{"formula": "pristine Cu₂O(111) after adsorption of 2.4 HBr/nm²", "case": "1.24 nm² cell", "xc": "r2SCAN+rVV10", "remark": "a rebuilt layer, which a real surface needn't reach; from a provisional projection", "mean ICOHP of the intact O–Cu back bonds before modification, for surface O bonded to 1 H of the added atoms [eV]": -2.93, "average O-Cu back-bond ICOHP after surface modification (unbroken bonds, surface O with 1 added H) [eV]": -2.39}